Be on Al's site next to a vacancy of N in wurtzite AlN (P63mc) (charge -1, spin 1/2, about Cs symmetry, nucleus: N with 4 Al at 1.88 to 1.90 Å, 1.9 Å from the atom with the most spin) was studied in DFT-HSE06, where its ¹⁴N Fermi contact hyperfine constant equals 17.6 MHz, its axial part b of the ¹⁴N hyperfine interaction (A∥ = a_iso + 2b) equals 1.50 MHz, its ¹⁴N nuclear quadrupole coupling constant equals 0.13 MHz, its η_Q equals 0.13, its spin density integrated over the atom's Voronoi cell equals 0.035 electrons and its N_s↑ − N_s↓ in the atom's PAW sphere equals 0.006 electrons.